Calculated properties

Compound; Symmetry; Case; Theory; Energy relative to the unstrained cell [meV/atom]; Mean in-plane stress, positive in tension [GPa]
Lu2Si2O7; C2/m; -3% biaxial strain in the (100) plane; PBEsol; 14.51; -6.224